BaWO$_4$ (space group Cmcm) was studied in r²SCAN, where its mean Ba Bader volume equals 22.2 Å^3, its mean W Bader volume equals 8.8 Å^3 and its mean O Bader volume equals 13.5 Å^3.
Within r²SCAN, enargite-type Cu$_3$PSe$_4$ is found to have a mean Cu Bader volume of 14.9 Å^3, a mean P Bader volume of 16.2 Å^3 and a mean Se Bader volume of 25.6 Å^3.